Simulation summary

LiBSe<sub>2</sub> (space group I-42d), -1% uniaxial strain parallel to [001] by DFT-r2SCAN -> volume per atom 17.7 Å3/atom
Ni<sub>4</sub>Se (space group I-42m), keeping the Pd<sub>4</sub>Se lattice by DFT-PBEsol -> ⟨d<sub>NN</sub>⟩ 2.382 angstrom, average Ni-site bond length (12 nearest neighbors) 2.840 angstrom
In4B2P5Sb (space group P3m1) by DFT-PBEsol (remark: doubtful) -> density of states N(E) averaged over approximately E<sub>F</sub> ± 0.4 eV 0.149 states/eV per atom
NbMn<sub>2</sub>Ga (space group Fm-3m), alternating spin-up and spin-down (111) planes by DFT-PBEsol -> volume per atom 12.8 Å3/atom